Calculated properties

harmonic transition-state theory on RPBE//rev-vdW-DF2 gives the reaction Zr(CH3CH(CH2)CH3)CpCl2* → ZrCpCl2* + CH3CH(CH2)CH3* on Al-terminated D023-ZrAl3(110) (remark: the barrier may be too low, as DFT didn't follow the whole path) a log10 k_fwd (s⁻¹) at 200 °C of 13.0, a log10 k_fwd (s⁻¹) at 300 °C of 13.1, a log10 k_fwd (s⁻¹) at 400 °C of 13.1 and a log10 of the reverse rate constant in s⁻¹ at 300 °C, per site at unit coverages of 1.0.